First-principles data

α-MoO3(010) following HBr adsorption on the bare surface to θ = 5.4 nm⁻², 1.29 nm² surface cell; r2SCAN+rVV10 (remark: a rebuilt layer, which a real surface needn't reach; the slab may be too thin); average Bader charge, before surface modification, on surface O atoms that receive 1 added H -1.13 e; avg. Bader partial charge, surface O carrying 1 added H, after modification -1.21 e; mean interatomic distance, prior to modification, along the O–Mo back bonds that stay intact, for surface O binding 1 added H 1.939 angstrom; mean O–Mo back-bond length after modification, intact back bonds of surface O bonded to 1 added H 1.957 angstrom
initially bare tetragonal SrTiO3(001), TiO2-ended, after replacing 7.4 O per nm² by S, 1.21 nm² surface cell; r2SCAN+rVV10 (remark: a rebuilt layer, which a real surface needn't reach); average Bader charge, before surface modification, on surface Ti atoms that receive 1 added S 2.31 e; avg. Bader partial charge, surface Ti carrying 1 added S, after modification 2.24 e; mean interatomic distance, prior to modification, along the Ti–O back bonds that stay intact, for surface Ti binding 1 added S 1.931 angstrom; mean Ti–O back-bond length after modification, intact back bonds of surface Ti bonded to 1 added S 1.921 angstrom
initially bare Ag(111), after adsorbing 13.9 S per nm², 0.86 nm² cell; r2SCAN+rVV10 (remark: a rebuilt layer, which a real surface needn't reach); average Bader charge, before surface modification, on surface Ag atoms that receive 2 added S 0.01 e; avg. Bader partial charge, surface Ag carrying 2 added S, after modification 0.27 e; mean d(Ag–Ag) of intact back bonds, pre-modification, surface Ag receiving 2 added S 2.880 angstrom; mean bond distance from surface Ag carrying 2 added S to its back-bonded Ag neighbours, intact bonds, after modification 2.955 angstrom
initially bare amorphous-phase Al2O3 with 14.4 × 10¹⁴ S atoms/cm² incorporated in place of O, 1.11 nm² surface cell; r2SCAN+rVV10 (remark: a rebuilt layer, which a real surface needn't reach; one patch of a glass that a learned potential made; the slab may be too thin); average Bader charge, before surface modification, on surface Al atoms that receive 1 added S 2.59 e; avg. Bader partial charge, surface Al carrying 1 added S, after modification 2.55 e; mean interatomic distance, prior to modification, along the Al–O back bonds that stay intact, for surface Al binding 1 added S 1.835 angstrom; mean Al–O back-bond length after modification, intact back bonds of surface Al bonded to 1 added S 1.847 angstrom
Si(111) slab with Br surface coverage of 7.8 atoms per square nanometre, built from the bare (2×2) surface with adatoms and rest atoms, 1.53 nm² surface cell; r2SCAN+rVV10 (remark: a rebuilt layer, which a real surface needn't reach); average Bader charge, before surface modification, on surface Si atoms that receive 1 added Br 0.01 e; avg. Bader partial charge, surface Si carrying 1 added Br, after modification 0.60 e; mean d(Si–Si) of intact back bonds, pre-modification, surface Si receiving 1 added Br 2.394 angstrom; mean bond distance from surface Si carrying 1 added Br to its back-bonded Si neighbours, intact bonds, after modification 2.346 angstrom
tungsten (110) surface with a half-monolayer (2×1) oxygen overlayer in threefold hollow sites, after adsorption of 3.5 chlorine atoms per square nanometer, 1.13 nm² surface cell; r2SCAN+rVV10; average Bader charge, before surface modification, on surface W atoms that receive 1 added Cl 0.47 e; avg. Bader partial charge, surface W carrying 1 added Cl, after modification 0.63 e; mean bond length before surface modification of the W–O and W–W backbonds that stay unbroken (surface W that binds 1 of the added Cl atoms) 2.606 angstrom; ⟨d⟩ after modification (intact back bonds to O and W, surface W with 1 added Cl) 2.614 angstrom
hydroxylated MgO(111) with 1.1 of its 13.1 bridging OH groups per nm² replaced by Br, 0.92 nm² surface cell; r2SCAN+rVV10; average Bader charge, before surface modification, on surface Mg atoms that receive 1 added Br 1.75 e; avg. Bader partial charge, surface Mg carrying 1 added Br, after modification 1.74 e; mean interatomic distance, prior to modification, along the Mg–O back bonds that stay intact, for surface Mg binding 1 added Br 2.068 angstrom; mean Mg–O back-bond length after modification, intact back bonds of surface Mg bonded to 1 added Br 2.036 angstrom
(010) surface of NiSi (indexed in Pnma with b as the shortest axis), initially clean, following adsorption of 21.3 fluorine atoms per nm², 1.13 nm² surface cell; r2SCAN+rVV10 (remark: a rebuilt layer, which a real surface needn't reach; the starting surface has a lower form); average Bader charge, before surface modification, on surface Ni atoms that receive 1 added F -0.53 e; avg. Bader partial charge, surface Ni carrying 1 added F, after modification -0.09 e; mean interatomic distance, prior to modification, along the Ni–Si back bonds that stay intact, for surface Ni binding 1 added F 2.219 angstrom; mean Ni–Si back-bond length after modification, intact back bonds of surface Ni bonded to 1 added F 2.247 angstrom
H-terminated diamond(100)-(2×1), one H per dimer atom, after adsorption of 2.0 HCl per nm², 1.01 nm² surface cell; r2SCAN+rVV10 (remark: a rebuilt layer, which a real surface needn't reach); average Bader charge, before surface modification, on surface C atoms that receive 1 added Cl 0.01 e; avg. Bader partial charge, surface C carrying 1 added Cl, after modification 0.09 e; mean d(C–C) of intact back bonds, pre-modification, surface C receiving 1 added Cl 1.566 angstrom; mean bond distance from surface C carrying 1 added Cl to its back-bonded C neighbours, intact bonds, after modification 1.573 angstrom
originally bare rutile-type GeO2(110) slab with 3.7 O nm⁻² removed and 2 F added in place of each, 1.07 nm² surface cell; r2SCAN+rVV10 (remark: sensitive to the slab's thickness); average Bader charge, before surface modification, on surface Ge atoms that receive 1 added F 2.54 e; avg. Bader partial charge, surface Ge carrying 1 added F, after modification 2.62 e; mean interatomic distance, prior to modification, along the Ge–O back bonds that stay intact, for surface Ge binding 1 added F 1.893 angstrom; mean Ge–O back-bond length after modification, intact back bonds of surface Ge bonded to 1 added F 1.899 angstrom
Ge(111):H with one H on every top-layer Ge atom, plus 1.6 adsorbed H per nm², 1.25 nm² surface cell; r2SCAN+rVV10 (remark: a rebuilt layer, which a real surface needn't reach); average Bader charge, before surface modification, on surface Ge atoms that receive 1 added H 0.00 e; avg. Bader partial charge, surface Ge carrying 1 added H, after modification 0.31 e; mean d(Ge–Ge) of intact back bonds, pre-modification, surface Ge receiving 1 added H 2.444 angstrom; mean bond distance from surface Ge carrying 1 added H to its back-bonded Ge neighbours, intact bonds, after modification 2.452 angstrom
AlN(0001), with NH2 on three in four of the top Al atoms and NH3 on the rest, after adsorbing 4.0 HCl per nm², 1.00 nm² cell; r2SCAN+rVV10 (remark: the polar slab has an unscreened field); mean Bader charge on the unmodified surface, lifted N bonded to 1 added H -1.53 e; average Bader charge after modification on lifted surface N bonded to 1 added H -1.12 e